DFT results

aqueous [Au(C2H3N3)2]⁺ (linear, singlet, ligand bound by 2 ring N, protonated at ring N ×2; ligand, in any protonation state: 1,2,4-triazole) was studied in B3LYP-D4/C-PCM with no outer waters, where its bond distance between the gold centre and the N donor in the ligand ring equals 2.032 Å.